DFT results

ScNi2Zn [P4/mmm]; hybrid DFT (HSE06) (remark: without LO-TO splitting); highest zone-center phonon frequency: 300 cm-1
half-Heusler MgCuSb [F-43m], +3% biaxial strain in the (001) plane; PET-OMat-S (machine-learned potential) (remark: without LO-TO splitting); highest zone-center phonon frequency: 221 cm-1
Pt₅Pd₄Mn₄ [I4/m]; PET-OMat-S (machine-learned potential) (remark: without LO-TO splitting); highest zone-center phonon frequency: 217 cm-1
Sn₃SiO₈ [I4̄2m]; MACE-MPA-0 (machine-learned potential) (remark: without LO-TO splitting); highest zone-center phonon frequency: 796 cm-1
AlCrAc₂O₆ [P4/mmm]; DFT-PBEsol (remark: not the ground state; without LO-TO splitting); highest zone-center phonon frequency: 714 cm-1
CoIrOs₄Si₂ [P4̄m2]; DFT (r2SCAN) (remark: without LO-TO splitting); highest zone-center phonon frequency: 274 cm-1
Be₃Hg₂S₄Se [I4̄m2]; PET-MAD-S 1.6 (machine-learned potential) (remark: without LO-TO splitting); highest zone-center phonon frequency: 594 cm-1
zinc metasilicate (ZnSiO₃) [Pnma]; rigid-ion Morse (force field) (remark: without LO-TO splitting); highest zone-center phonon frequency: 938 cm-1
Pb2Ag2Bi2Se3S3 [Pm]; MACE-MPA-0 (machine-learned potential) (remark: without LO-TO splitting); highest zone-center phonon frequency: 249 cm-1
Zr₅MoN₅ [C2/m]; PET-OMAD-S (machine-learned potential) (remark: without LO-TO splitting); highest zone-center phonon frequency: 536 cm-1
Au3PO4 [I-42m]; SevenNet-0 (machine-learned potential) (remark: without LO-TO splitting); highest zone-center phonon frequency: 877 cm-1
CH7F5N6O2S [P-1], at 1 GPa; r2SCAN+D3(BJ) (remark: without LO-TO splitting); highest zone-center phonon frequency: 3687 cm-1